Calculated properties

We ran transition-state theory on rev-vdW-DF2//r2SCAN+rVV10 (no better than guessing on published processes) on the initial uptake of bis(ethylbenzene)molybdenum after the inhibitor 3-hexyne (100 Pa; a layer with a one-molecule gap in each cell wherever it stays) on Mo(110) (clean) vs. a-SiO2 (4.1 OH nm⁻²) (gas-phase precursor at a pressure of 10 Pa) (remark: this method missed its lab check on sticking probabilities; first steps on ideal surfaces, not a film's selectivity; one patch of a glass that a learned potential made; the limits are for a further step that takes 1 s or no time; the slab has a lower form; this approach missed its lab check on selectivity; uptake on Mo(110) is rough; uptake on SiO2 is rough) and found that its lower bound on log10 of the ratio of uptake rates, Mo(110) to SiO2, at 150 °C is 2.2, its lower bound on log10 of the ratio of uptake rates, Mo(110) to SiO2, at 250 °C is 1.7, its lower bound on log10 of the ratio of uptake rates, Mo(110) to SiO2, at 350 °C is 1.4, its upper bound of log_10(r_Mo(110)/r_SiO2), r = uptake rate, at 150 °C is 4.5, its upper bound of log_10(r_Mo(110)/r_SiO2), r = uptake rate, at 250 °C is 6.2 and its upper bound of log_10(r_Mo(110)/r_SiO2), r = uptake rate, at 350 °C is 7.4.